Computed values

r2SCAN+rVV10 run on single Fe adatom at an A step (with a square microfacet) of Zn(0001) (remark: this method missed its lab check on barriers; the adatom is metastable, as it's lower once it enters or rearranges the surface; it may sink or react before it hops; probably depends on the cell's size) finished: activation energy for hopping down over the step edge, starting at the upper edge = 0.159 eV, exchange barrier for interlayer transport down the step, measured from the upper-edge site = 0.008 eV